First-principles data

HSE06 hybrid DFT predicts that BaCu₂O₂ (I4₁/amd) (temperature: 150) has a lattice thermal conductivity in its best direction at 150 K by the Boltzmann equation in HSE06 of 5.57 W/(m K), a mean lattice thermal conductivity with one isotope of each element at 150 K by the Boltzmann equation in HSE06 of 5.04 W/(m K), a share of the heat-carrying phonons' scattering that is by four-phonon collisions at 150 K by the Boltzmann equation in HSE06 of 9.7 %, a free path beyond which half of the heat is carried at 150 K by the Boltzmann equation in HSE06 of 23.0 nm, a lattice thermal conductivity along a at 150 K by the Boltzmann equation in HSE06 of 5.57 W/(m K) and a lattice thermal conductivity along b at 150 K by the Boltzmann equation in HSE06 of 5.57 W/(m K).